DFT results

[Te(C₂H₃O₂)(OH)₃(H₂O)] in aqueous solution, distorted square pyramidal, singlet, ligand bound by 1 carboxyl O; ligand, in any protonation state: acetate by ωB97M-V/SMD//B3LYP-D4 with no outer waters → IAO-derived charge on the tellurium atom 2.10 e, q(CH3COO), IAO -0.68 e, IAO group charge averaged over the hydroxide ligands -0.50 e, IAO fragment charge of coordinated H2O 0.07 e, maximum hydrogen IAO charge 0.423 e